Calculated properties

DFT-r2SCAN predicts that the oxygen interstitial in cubic BN (net charge: +1, unpaired electrons: 1) has a smallest eigenvalue of the on-site force-constant matrix of O of 11.3 eV/Å², an intermediate principal on-site spring constant k_mid of oxygen of 34.2 eV/Å² and an on-site force constant of O along the stiffest direction of 77.8 eV/Å².
DFT-HSE06 gives O on As's site in zinc-blende GaAs (F-43m) (charge +1) a smallest eigenvalue of the on-site force-constant matrix of O of 4.1 eV/Å², an intermediate principal on-site spring constant k_mid of oxygen of 10.3 eV/Å² and an on-site force constant of O along the stiffest direction of 10.3 eV/Å².
DFT-PBEsol gives interstitial O in beta-Si3N4 (P63/m) (charge -2) a smallest eigenvalue of the on-site force-constant matrix of O of 8.4 eV/Å², an intermediate principal on-site spring constant k_mid of oxygen of 18.4 eV/Å² and an on-site force constant of O along the stiffest direction of 22.4 eV/Å².
DFT-r2SCAN gives the oxygen interstitial in B3 AlP (electrically neutral) (remark: rough, as an atom is too loosely held to be harmonic; its structure depends on the supercell's size) a smallest eigenvalue of the on-site force-constant matrix of O of 0.6 eV/Å², an intermediate principal on-site spring constant k_mid of oxygen of 1.4 eV/Å² and an on-site force constant of O along the stiffest direction of 59.5 eV/Å².